Calculated properties

Within MS-PBEl, a Zr-on-W substitution in delta-WC (1 of 18 replaced) is found to have an electronic density of states near the Fermi level (within about 0.4 eV) of 0.252 states/eV per atom.